Computed values

Cs2NbI6 (Fm-3m) by PET-OMAD-S (machine-learned potential) → ΔEf -1.13 eV per atom
Na2BaMnP2O8 (P-3m1, #164) by revTPSS (remark: doubtful: it includes the strain energy of another functional's geometry) → ΔEf -2.35 eV per atom
Mg2ZnS2Se (I4mm) by r²SCAN → ΔEf -1.25 eV per atom
Ag2CoSiTe4 (I-4, #82) by r²SCAN (remark: not the ground state) → ΔEf -0.11 eV per atom
Ta2MoCoIr2Si3 (Amm2, #38) by LDA (remark: doubtful: it includes the strain energy of another functional's geometry) → ΔEf -0.65 eV per atom
PdZnIn4 (P4/mmm) by LDA → ΔEf -0.20 eV per atom
Cr7S8 (C2/m, #12) by GGA-PBEsol (remark: not the ground state) → ΔEf -0.61 eV per atom
Ni8As2P (C2/m, #12) by HSE06 → ΔEf -0.33 eV per atom
Hf2Nb2Si3 (C2/m, #12) by r²SCAN → ΔEf -0.46 eV per atom
C12H18Cd2Cl4N6S2 (P-1, #2) by vdW-DF3-opt2 (remark: doubtful: it includes the strain energy of another functional's geometry) → ΔEf -0.25 eV per atom
Y2SiSe (R-3m, #166) by HSE06 → ΔEf -1.51 eV per atom
PbBi2ZrO6 (R3, #146) by MACE-MPA-0+D3(BJ) (machine-learned potential) → ΔEf -1.98 eV per atom
La2YIn3Te6 (C2/m, #12) by GGA-PBEsol → ΔEf -0.98 eV per atom
Li2SiSe2S (Cmc2_1, #36) by HSE06 → ΔEf -1.04 eV per atom
Fr2PtH4 (I4/mmm) by r²SCAN+rVV10 → ΔEf -0.44 eV per atom
Cs2AgPbBr5Cl (I4mm, #107) by GGA-PBEsol → ΔEf -1.26 eV per atom
Ba2AlSnAs (P2_1/m, #11) by r²SCAN → ΔEf -0.92 eV per atom
TaVCo6 (Pmm2) by OFR2 (remark: doubtful: it includes the strain energy of another functional's geometry) → ΔEf -0.12 eV per atom
BiSbSe3 (Cm, #8) by GGA-PBEsol → ΔEf -0.28 eV per atom
Sr2SnS3 (C2/m, #12) by HSE06 → ΔEf -1.62 eV per atom
C6H4O4 (P2_1/c, #14) by rVV10 → ΔEf -0.29 eV per atom
ZrTaCrC (P-6m2, #187) by TPSS (remark: doubtful: it includes the strain energy of another functional's geometry) → ΔEf -0.05 eV per atom
Pb4CdS5 (I4/mmm, #139) by r²SCAN → ΔEf -0.67 eV per atom
LiSc2CSn (P4/mmm, #123) by vdW-DF (remark: doubtful: it includes the strain energy of another functional's geometry) → ΔEf -0.55 eV per atom